Formula	Case	Functional	Remark	Result
aqueous-phase complexation reaction Zr(C5H7O2)(OH)3(H2O) + C5H8O2 ⇌ Zr(C5H7O2)2(OH)2 + 2 H2O	ligand, in any protonation state: acetylacetonate	ωB97M-V/SMD//B3LYP-D4 with no outer waters	not checked against measurements, and ωB97M-V/SMD's mean absolute error on binding constants is 9.3 log units	decadic logarithm of Keq at 25 °C 5.1; standard reaction Gibbs energy at 25 °C -29.0 kJ/mol
displacement of 2 H2O from [Zr(OH)2(H2O)6]²⁺(aq) by C2H6O2(aq) to form [Zr(C2H5O2)(OH)(H2O)5]²⁺(aq)	ligand, in any protonation state: ethylene glycol	ωB97M-V/C-PCM//B3LYP-D4 with no outer waters	not checked against measurements, and ωB97M-V/SMD's mean absolute error on binding constants is 9.3 log units	decadic logarithm of Keq at 25 °C 1.3